Simulation summary

NH3 on S's site in free-standing monolayer 2H-MoS2 | r2SCAN+rVV10 (remark: the same atoms are lower as another defect; not checked against measurements) | formation energy when neutral (from N2 gas, H2 gas and α-S): 1.71 eV